{"formula": "cobalt phosphoselenide", "sg": "Pbca", "xc": "SevenNet-0 (machine-learned potential)", "incompressibility [GPa]": 119}
{"formula": "La2S3", "sg": "C2/m", "case": "(010) surface, 6.3 Å film", "xc": "HSE06", "calculated E_gap [eV]": 3.17, "experimental value": "bulk La2S3 (phase not stated): band gap = 2.91 eV"}
{"formula": "MgZn3SeTe3", "sg": "Cm", "case": "(010) surface, 4.3 Å film", "xc": "PBEsol", "CBM depth below vacuum [eV]": 3.04}
{"formula": "TaNbW₂C₃", "sg": "R3m", "case": "neutral Ta-site vacancy, simulation box of 28 atoms", "xc": "r2SCAN", "near-Fermi-level density of states (DOS, window half-width ≈ 0.4 eV) [states/eV per atom]": 0.366}
{"formula": "Cu8GaSi2", "sg": "Immm", "xc": "PBEsol", "ΔH_f [eV/atom]": -0.08}
{"formula": "YAu₂In (101̄0) surface", "sg": "P6₃/mmc", "case": "film thickness 12.2 Å", "xc": "r2SCAN+SOC", "remark": "doubtful", "near-Fermi-level density of states (DOS, window half-width ≈ 0.2 eV) [states/eV per atom]": 0.505}
{"formula": "YSc₄AlN₆", "sg": "Cm", "case": "neutral Sc-site vacancy (site 4 of 4), simulation box of 24 atoms", "xc": "SCAN", "remark": "doubtful: the moment doesn't fit the electron count, so bands are partly filled on this k-mesh", "calculated largest gap near E_F [eV]": 0.755, "calculated energy of the lowest unoccupied state relative to the highest occupied state [eV]": 0.000}
{"formula": "TiTaNi₂Si₂ (010) surface", "sg": "Amm2", "case": "film thickness 3.9 Å", "xc": "r2SCAN", "mean nearest-neighbour distance [Å]": 2.426, "extent of the slab's atomic coordinates along the surface normal [Å]": 2.366, "minimum interatomic distance [Å]": 2.339}
{"formula": "ordered TaW₀.₅Mo₀.₅ (110) surface", "sg": "P4mm", "case": "film thickness 9.0 Å", "xc": "PBEsol", "E_vac − E_F [eV]": 4.74}
{"formula": "PbSe", "sg": "P63/mmc", "case": "(10-10) surface, 14.6 Å film", "xc": "LDA", "CBM depth below vacuum [eV]": 4.73, "experimental value": "PbSe (Fm-3m): electron affinity = 4.2 eV"}
{"formula": "Zr₄Ag", "sg": "I4/mmm", "xc": "HSE06", "near-Fermi-level density of states (DOS, window half-width ≈ 0.2 eV) [states/eV per atom]": 0.657}
{"formula": "RbYIn₂Cl₆", "sg": "R3", "case": "neutral Cl-site vacancy (site 2 of 2), simulation box of 30 atoms", "xc": "HSE06", "calculated largest gap near E_F [eV]": 2.646, "calculated energy of the lowest unoccupied state relative to the highest occupied state [eV]": 1.171, "net spin magnetisation per cell [μ_B]": 1, "max. atomic spin moment m_s [μ_B]": 0.207}
{"formula": "NaSe", "sg": "P63/mmc", "xc": "r2SCAN", "cell volume per atom [A^3/atom]": 25.3}
{"formula": "Y₃Mn₂Ge₇", "sg": "Cmmm", "xc": "r2SCAN+rVV10", "near-Fermi-level density of states (DOS, window half-width ≈ 0.4 eV) [states/eV per atom]": 0.537}
{"formula": "SrAu₂Sn₂ (100) surface", "sg": "P2₁/m", "case": "film thickness 9.5 Å", "xc": "HSE06", "calculated E_gap [eV]": 0.00}
{"formula": "TiNi6Ge6", "sg": "P6/mmm", "case": "(10-11) surface, 3.8 Å film", "xc": "r2SCAN", "near-Fermi-level density of states (DOS, window half-width ≈ 0.2 eV) [states/eV per atom]": 0.791, "spin polarization near the Fermi level [%]": -5.15, "max. atomic spin moment m_s [μ_B]": 0.107}